organosilica glass (SiCOH) with Si:CH3 = 3:1 (model composition Si$_{30}$C$_{10}$O$_{55}$H$_{30}$), reaction Si-O + H2S → Si-SH + H-O of one molecule with one Si-O bond, at one 1.6 Å bond picked as typical, with the attacked Si bonded to 4 O, and the leaving O to 2 Si at an angle of 145° to the bond
functional: transition-state theory on r2SCAN+rVV10
remark: not checked against measurements; the glass is a bond-switching model; no tunnelling or back reaction
log₁₀(k$_{0}$/s⁻¹) at 25 °C, with the zero-point term absorbed into the prefactor k$_{0}$: 11.4
log₁₀ k (k in s⁻¹, from the reactant complex, 400 °C): -9.7
log₁₀ k$_{eff}$ (effective rate per bond in s⁻¹, equilibrium with 1 bar gas, 400 °C): -14.3
log₁₀(k$_{0}$/s⁻¹) at 400 °C, with the zero-point term absorbed into the prefactor k$_{0}$: 11.1
log₁₀ k (k in s⁻¹, from the reactant complex, 900 °C): -0.9
log₁₀ k$_{eff}$ (effective rate per bond in s⁻¹, equilibrium with 1 bar gas, 900 °C): -6.2

borophosphosilicate glass with a 3:2:14 molar ratio of boron to phosphorus to silicon (model composition Si$_{28}$B$_{6}$P$_{4}$O$_{75}$), reaction P=O + H2 → P(H)-OH of one molecule with one P=O bond, at one 1.45 Å bond picked as typical, with the attacked P bonded to O at 1.45, O at 1.57, O at 1.57 and O at 1.58 Å, and the double bond's O to 1 P
functional: transition-state theory on r2SCAN+rVV10
remark: not checked against measurements; the glass is a bond-switching model; no tunnelling or back reaction
log₁₀(k$_{0}$/s⁻¹) at 25 °C, with the zero-point term absorbed into the prefactor k$_{0}$: 11.3
log₁₀ k (k in s⁻¹, from the reactant complex, 400 °C): -6.0
log₁₀ k$_{eff}$ (effective rate per bond in s⁻¹, equilibrium with 1 bar gas, 400 °C): -9.9
log₁₀(k$_{0}$/s⁻¹) at 400 °C, with the zero-point term absorbed into the prefactor k$_{0}$: 11.0
log₁₀ k (k in s⁻¹, from the reactant complex, 900 °C): 1.1
log₁₀ k$_{eff}$ (effective rate per bond in s⁻¹, equilibrium with 1 bar gas, 900 °C): -2.9

borosilicate glass with four B to 15 Si (modelled as Si30B8O72), reaction Si-O + NH3 → Si-NH2 + H-O of one molecule with one Si-O bond, at one 1.61 Å bond picked as typical, with the attacked Si bonded to 4 O, and the leaving O to 2 Si at an angle of 148° to the bond
functional: transition-state theory on r2SCAN+rVV10
remark: not checked against measurements; the glass is a bond-switching model; no tunnelling or back reaction
log₁₀(k$_{0}$/s⁻¹) at 25 °C, with the zero-point term absorbed into the prefactor k$_{0}$: 9.8
log₁₀ k (k in s⁻¹, from the reactant complex, 400 °C): -4.4
log₁₀ k$_{eff}$ (effective rate per bond in s⁻¹, equilibrium with 1 bar gas, 400 °C): -6.4
log₁₀(k$_{0}$/s⁻¹) at 400 °C, with the zero-point term absorbed into the prefactor k$_{0}$: 9.4
log₁₀ k (k in s⁻¹, from the reactant complex, 900 °C): 1.2
log₁₀ k$_{eff}$ (effective rate per bond in s⁻¹, equilibrium with 1 bar gas, 900 °C): -1.7

GeSe$_{2}$ (amorphous), reaction Ge-Se + H2S → Ge-SH + H-Se of one molecule with one Ge-Se bond, at one 2.4 Å bond picked for a low transition state, with the attacked Ge bonded to 4 Se, and the leaving Se to 2 Ge at an angle of 81° to the bond
functional: transition-state theory on r2SCAN+rVV10
remark: not checked against measurements; a learned potential made the glass; no tunnelling or back reaction
log₁₀(k$_{0}$/s⁻¹) at 900 °C, with the zero-point term absorbed into the prefactor k$_{0}$: 12.1

GeSe (amorphous), reaction Ge-Ge + HF → Ge-F + H-Ge of one molecule with one Ge-Ge bond, at one 2.62 Å bond picked for a low transition state, with the attacked Ge bonded to 2 Se and 2 Ge, and the leaving Ge to 1 Se and 2 Ge at angles of 81° and 101° to the bond
functional: transition-state theory on r2SCAN+rVV10
remark: not checked against measurements; a learned potential made the glass; other bonds change too; no tunnelling or back reaction
log₁₀(k$_{0}$/s⁻¹) at 25 °C, with the zero-point term absorbed into the prefactor k$_{0}$: 14.6
log₁₀ k (k in s⁻¹, from the reactant complex, 400 °C): 8.7
log₁₀ k$_{eff}$ (effective rate per bond in s⁻¹, equilibrium with 1 bar gas, 400 °C): -0.4
log₁₀(k$_{0}$/s⁻¹) at 400 °C, with the zero-point term absorbed into the prefactor k$_{0}$: 13.8
log₁₀ k (k in s⁻¹, from the reactant complex, 900 °C): 10.6
log₁₀ k$_{eff}$ (effective rate per bond in s⁻¹, equilibrium with 1 bar gas, 900 °C): 2.4

amorphous InGaZnO4, reaction In-O + H2 → In-H + H-O of one molecule with one In-O bond, at one 2.26 Å bond picked as typical, with the attacked In bonded to 6 O, and the leaving O to 2 Zn and 2 In at angles of 90°, 99° and 132° to the bond
functional: transition-state theory on r2SCAN+rVV10
remark: not checked against measurements; a learned potential made the glass; reducing the cations instead may be far more favourable; no tunnelling or back reaction
log₁₀(k$_{0}$/s⁻¹) at 25 °C, with the zero-point term absorbed into the prefactor k$_{0}$: 12.9
log₁₀(k$_{0}$/s⁻¹) at 400 °C, with the zero-point term absorbed into the prefactor k$_{0}$: 12.7
log₁₀(k$_{0}$/s⁻¹) at 900 °C, with the zero-point term absorbed into the prefactor k$_{0}$: 12.5

La$_{2}$Si$_{2}$O$_{7}$ (amorphous), reaction Si-O + NH3 → Si-NH2 + H-O of one molecule with one Si-O bond, at one 1.64 Å bond picked for a low product, with the attacked Si bonded to 4 O, and the leaving O to 1 Si and 2 La at angles of 86° and 165° to the bond
functional: transition-state theory on r2SCAN+rVV10
remark: not checked against measurements; a learned potential made the glass; other bonds change too; includes the molecule's move from another atom, where it may react more easily; rough, as the saddle's unstable mode wasn't resolved; no tunnelling or back reaction
log₁₀(k$_{0}$/s⁻¹) at 25 °C, with the zero-point term absorbed into the prefactor k$_{0}$: 12.1
log₁₀(k$_{0}$/s⁻¹) at 400 °C, with the zero-point term absorbed into the prefactor k$_{0}$: 12.0
log₁₀(k$_{0}$/s⁻¹) at 900 °C, with the zero-point term absorbed into the prefactor k$_{0}$: 11.9

hydrogenated amorphous silicon carbonitride (SiCN:H) with 21% H (modelled as Si46N32C26H28), reaction Si-N + HCl → Si-Cl + H-N of one molecule with one Si-N bond, at one 1.79 Å bond picked for a low product, with the attacked Si bonded to 1 H and 3 N, and the leaving N to 3 Si at angles of 89° and 120° to the bond
functional: transition-state theory on r2SCAN+rVV10
remark: not checked against measurements; the glass is a bond-switching model; the highest of 2 saddles; no tunnelling or back reaction
log₁₀(k$_{0}$/s⁻¹) at 25 °C, with the zero-point term absorbed into the prefactor k$_{0}$: 13.2
log₁₀(k$_{0}$/s⁻¹) at 400 °C, with the zero-point term absorbed into the prefactor k$_{0}$: 12.8
log₁₀(k$_{0}$/s⁻¹) at 900 °C, with the zero-point term absorbed into the prefactor k$_{0}$: 12.7